Computed values

According to r²SCAN, Fe replacing Ir (Fe_Ir) (13-fold site) in Ti2Ir6B [P4/mmm] (1 in every 24 substituted) has a lattice constant a of 3.992 Å, a lattice constant c of 7.766 Å, a mean distance from the doped site to its nearest neighbour of 1.923 Å and a change in volume per atom of -0.475 %.